Calculated properties

r2SCAN+U run on calcium niobium tungsten oxide (Ca2NbWO6) (space group No. 14), temp. 600 K finished: cubic forces at classical thermal displacements percent of harmonic = 22, four phonon percent of heat carrying phonons scattering = 15, tunnelling percent of conductivity = 26
DFT (r2SCAN) run on LaYO2Te (space group No. 107) (remark: signs depend on the cell's orientation) finished: piezoelectric strain coefficient (d15) = 62.9 pC/N, piezoelectric strain coefficient (d31) = 1.7 pC/N, piezoelectric strain coefficient (d33) = -1.3 pC/N
DFT (r2SCAN) run on cobalt uranium sulfide (CoU2S5) (space group No. 15) (remark: without LO-TO splitting) finished: highest zone-center phonon = 330 cm⁻¹
r2SCAN+U run on SrMnTeO6 (space group No. 149), temp. 600 K finished: median free path (heat carriers) = 16 nm, median speed (heat carriers) = 2.9 km/s, median lifetime (heat carriers) = 5.8 ps